Simulation summary

RPBE//rev-vdW-DF2 run on MoOF₄(ads) → MoOF₃(ads) + F(ads) on Mo(110) at a F precoverage of 10.7 nm⁻², supercell area of 1.12 nm² (remark: the layer has a lower arrangement that the search missed; the layer rearranges into a higher form than its reference, and a lower one may exist) finished: transition-state level on the energy profile, with the gas-phase reactant as zero = -0.38 eV, transition-state energy relative to that on the clean surface, both referenced to the gas phase = 1.26 eV